Simulation summary

face-centered cubic Pt by AM05 => density of electronic states g(E) within roughly 0.2 eV on either side of the Fermi level 1.766 states/eV per atom, avg. Fermi velocity v_F 4.369 10⁵ m/s
Ag₂CuGa in No. 123, pressurized to 16 GPa by r2SCAN meta-GGA => density of electronic states g(E) within roughly 0.2 eV on either side of the Fermi level 0.265 states/eV per atom
Ti in P6/mmm by r2SCAN meta-GGA (remark: doubtful: the average over energy may be far from the value at the Fermi level itself, and can even change the other way) => density of electronic states g(E) within roughly 0.2 eV on either side of the Fermi level 0.837 states/eV per atom
PbSi₃C₃Sn in No. 156 by DFT (PBE) => density of electronic states g(E) within roughly 0.2 eV on either side of the Fermi level 0.214 states/eV per atom
BaAl4 in I4/mmm, +1.5% uniaxial strain along [001] by revPBE+SOC => density of electronic states g(E) within roughly 0.2 eV on either side of the Fermi level 0.271 states/eV per atom
PdNi₃Ge₄ in No. 6, pressurized to 6 GPa by DFT (PBE) => density of electronic states g(E) within roughly 0.2 eV on either side of the Fermi level 0.321 states/eV per atom
Cd₃MnAs₂I₂ in No. 156, uniaxially strained by +2% along [11̄00] by DFT (PBEsol) (remark: doubtful) => density of electronic states g(E) within roughly 0.2 eV on either side of the Fermi level 0.121 states/eV per atom, degree of spin polarisation around E_F -45.27 %
Co₂NiGe₆ in No. 164, pressurized to 9 GPa by DFT-LDA => density of electronic states g(E) within roughly 0.2 eV on either side of the Fermi level 0.262 states/eV per atom